DFT results

Task: estimate the r²SCAN, from the Fermi surface result for Ag₃Au₃In (space group Imm2).
Answer: mean plasma frequency 7.36 eV

Q: What does r²SCAN, from the Fermi surface give for TiTaC₂ (space group P4/mmm)?
A: The mean plasma frequency is 6.33 eV.

Q: What does r²SCAN, from the Fermi surface give for BaFe₄P₁₂ (space group Im3̄)?
A: The mean plasma frequency is 1.36 eV.

Task: estimate the r²SCAN, from the Fermi surface result for LiNiRhSb (space group P4/nmm).
Answer: mean plasma frequency 4.26 eV

Q: What does r²SCAN, from the Fermi surface give for Al₅Si₃ (space group Imma)?
A: The mean plasma frequency is 5.80 eV.

Q: What does r²SCAN, from the Fermi surface give for WGe₂ (tungsten digermanide) (space group I4/mmm)?
A: The mean plasma frequency is 2.91 eV.

Q: What does r²SCAN, from the Fermi surface give for Ti₇Pd₉Sb₉ (space group C2)?
A: The mean plasma frequency is 0.92 eV.

Task: estimate the r²SCAN+rVV10, from the Fermi surface result for BiSiSe₂ (space group R3̄m).
Answer: mean plasma frequency 4.92 eV

Task: estimate the r²SCAN, from the Fermi surface result for Nb₅Si₃ (pentaniobium trisilicide) (space group I4/mcm).
Answer: mean plasma frequency 2.99 eV

Q: What does r²SCAN, from the Fermi surface give for Au₃Sn₄ (space group R3̄m)?
A: The mean plasma frequency is 6.22 eV.

Task: estimate the r²SCAN, from the Fermi surface result for Ba₃SrCa₃ (space group R3).
Answer: mean plasma frequency 0.76 eV

Task: estimate the r²SCAN, from the Fermi surface result for Li₂In₃Sn₃ (space group P3̄m1).
Answer: mean plasma frequency 2.97 eV

Task: estimate the r²SCAN, from the Fermi surface result for Pt5Si3 (space group Fmmm).
Answer: mean plasma frequency 5.93 eV